Q: What does harmonic transition-state theory on optB88-vdW//rev-vdW-DF2 give for PH3* → PH2* + H* on Al/Ir-terminated IrAl(110) (remark: the same calculation in rev-vdW-DF2 missed its lab check on barriers)?
A: The log10 k_fwd (s⁻¹) at 200 °C is 8.2, the log10 k_fwd (s⁻¹) at 300 °C is 8.8, the log10 k_fwd (s⁻¹) at 400 °C is 9.3, the 300 °C reverse rate constant per site at unit coverages, log10(k/s⁻¹) is 2.7 and the log10 of the reaction probability per incident gas molecule at 300 °C is 0.0.

Q: What does optB86b-vdW on r²SCAN geometries give for substitutional cobalt on the nickel site (Co_{Ni}) in nickel silicide (NiSi) (space group Pnma) (chemical potentials bounded by the elemental phases or spontaneous vacancy formation, competing compounds not considered) (remark: not checked against measurements)?
A: The solution energy of Co under Ni-rich conditions, relative to bulk Co is -0.22 eV and the solution energy of Co under Si-rich conditions, relative to bulk Co is -1.20 eV.

Q: What does r²SCAN+rVV10//rev-vdW-DF2 give for CO adsorbed on Ir(111) precovered with 9.7 O per nm² (1.03 nm² cell) (remark: the same calculation in rev-vdW-DF2 missed its lab check on clean surfaces; the layer rearranges into a higher form than its reference, and a lower one may exist; the search may have missed a lower arrangement of the layer)?
A: The adsorption energy, with more negative values meaning stronger binding is -1.78 eV and the ΔΔE_ads vs. clean surface (positive = weaker binding) is 0.65 eV.

Q: What does a collision-limit estimate on ωB97M-V//PBE0-D3(BJ) give for the gas-phase reaction SnPhCl3 → SnCl3 + Ph (remark: not checked against measurements)?
A: The upper-bound log10 k(p→∞) at 200 °C, with k in s⁻¹ is -16.2, the upper-bound log10 k(p→∞) at 300 °C, with k in s⁻¹ is -10.0 and the upper-bound log10 k(p→∞) at 400 °C, with k in s⁻¹ is -5.6.

Q: What does HSE06 on r²SCAN geometries give for an O atom (bonded to 1 In and 3 Ga; to 1 In and 2 Ga without the defect; 2.88 Å from the defect) at interstitial H (charge -1; as a hydroxyl; nearest metals In at 2.3 Å, Ga at 2.5 Å, In at 2.5 Å, Ga at 2.8 Å and Zn at 3.0 Å) in non-crystalline InGaZnO4 formed by cooling at 3 kelvin per picosecond (remark: such values missed their lab check; a learned potential made the glass; metals trap two of the electrons, and in HSE06 such forms are almost never as stable as charge +1)?
A: The nuclear quadrupole coupling constant C_Q of ¹⁷O is 1.81 MHz.

Task: estimate the HSE06 hybrid DFT result for a Si dangling bond (backed by three Si, a centre of the Pb family) with added H near the interface of SiO2 on Si0.75Ge0.25(110) strained to Si (0.8 Å into the Si0.75Ge0.25 from interface 2) (remark: one site in one model; a lower structure may be missing; this method missed its lab check).
Answer: passivation energy referenced to molecular H2 (negative = exothermic, E_F at mid-gap of Si0.75Ge0.25) -1.08 eV

Q: What does r²SCAN-D4//ωB97X-D3(BJ) give for electron-impact cracking of SiCl3(NH2) gas to SiCl2(NH2)⁺ + Cl + 2e⁻ (remark: not checked against measurements)?
A: The E_th (thermochemical, 0 K) is 11.72 eV.

Q: What does rev-vdW-DF2//r²SCAN+rVV10 give for the reaction Si(OH)(OtBu)3 → Si(OtBu)3* + OH* (Si(OH)(OtBu)3 = tris(tert-butoxy)(hydroxy)silane) on clean (110) surface of molybdenum (in-plane cell area 1.12 nm²) (remark: r2SCAN+rVV10 missed its lab check on barriers; crowded by its periodic images)?
A: The transition-state energy referenced to the reactants at infinite separation is -1.58 eV.